Calculated properties

Within DD-PBE0 on HSE06 geometries, Mo_{In} in c-In₂O₃ (charge +2, spin 1/2, on the In site with 6 O at a mean 2.19 Å, about C2 symmetry, nucleus: In with 6 O at 2.17 to 2.22 Å, 5.12 Å from the atom with the most spin) is found to have a quadrupole coupling eQVzz/h of ¹¹⁵In of -82.8 MHz and a net spin on the atom (in its Voronoi cell) of 0.000 electrons.